Computed values

Q: What does PBE give for the (1 1 1) facet of L12 Fe3Ge (t_film = 8.3 Å) (remark: doubtful: it includes the strain energy of another functional's geometry)?
A: The surface energy per unit area is 1.5 J m⁻².

Task: estimate the MACE-MPA-0 (machine-learned potential) result for the (1 0 0) facet of AlGa4Sb5 in Imm2 (t_film = 6.6 Å).
Answer: surface energy per unit area 0.4 J m⁻²